compound	system	functional	remark	initial-state In 1s core-level binding energy shift relative to the In average in the defect-free film [eV]	In 1s binding energy shift without final-state effects, relative to the same atom in the absence of the defect [eV]
amorphous-phase InGaZnO₄	In atom (with a share of the trapped electrons; neighbours O at 2.24, 2.32, 2.33 and 2.45 Å; nearest metal Ga at 3.06 Å; 3.96 Å from the defect) at an O vacancy holding one H (charge -1; as H on metal; the missing O was bonded to 2 In and 1 Ga; nearest metals Ga at 2.1 Å, Ga at 2.3 Å, In at 2.6 Å, In at 2.8 Å and In at 3.5 Å)	DFT (r2SCAN)	not checked against measurements; a learned potential made the glass; it may ionize in a larger cell; metals trap two of the electrons, and in HSE06 such forms are almost never as stable as charge +1; without the cell's charged background, about 0.2 eV higher per unit of positive charge; with the core hole its sign may differ	0.06	-0.54